DFT results

1. a-InGaZnO₄ (low density, 5.53 g/cc), O atom (bonded to 1 In, 1 Ga and 1 Zn; 2.99 Å from the defect) at interstitial H (charge -1; as a hydroxyl; nearest metals Ga at 2.4 Å, In at 2.6 Å, In at 2.8 Å, Ga at 2.8 Å and In at 2.8 Å): HSE06 on r2SCAN geometries (remark: such values missed their lab check; a learned potential made the glass; the structure isn't a minimum in HSE06; metals trap two of the electrons, and in HSE06 such forms are almost never as stable as charge +1; includes a lasting rearrangement of the glass) nuclear quadrupole coupling constant C_Q of ¹⁷O 5.08 MHz